When TaRu₃(211) surface (Pm3̄m, cubic) is calculated with r²SCAN, the work function is 4.42 eV.
When CsCl-type IrAl(110) surface is calculated with r²SCAN, the work function is 5.10 eV.
When BaNi₂P₄(001) surface (Cccm, orthorhombic) (non-spin-polarized) is calculated with r²SCAN, the work function is 2.75 eV.
When AcGe₃(101̄2) surface (P6₃/mmc, hexagonal) is calculated with r²SCAN, the work function is 3.62 eV.
When TaMnAl(100) surface (Cmcm, orthorhombic) is calculated with r²SCAN, the work function is 4.08 eV.
We ran r²SCAN on Li₃Hf₂ZrIr₃Si₃(112̄0) surface (P3m1, trigonal) and found that its work function is 3.22 eV.
We ran r2SCAN+rVV10 on Th₄Si₃Bi(011̄5) surface (R3̄m, rhombohedral) and found that its work function is 3.86 eV.
When Cu₆Te₂Se(0001) surface (P3̄m1, trigonal) is calculated with r²SCAN, the work function is 4.05 eV.
When Cr₂SnO₆(110) surface (P4₂/mnm, tetragonal) is calculated with r²SCAN, the work function is 6.34 eV.
We ran r²SCAN on FeSi(510) surface (C2/m, monoclinic) and found that its work function is 4.64 eV.
When BaIrSb₂(010) surface (Cmcm, orthorhombic) is calculated with r²SCAN, the work function is 4.41 eV.
We ran r²SCAN on the (110) surface of ScZrOs2 (Fm-3m) and found that its work function is 4.28 eV.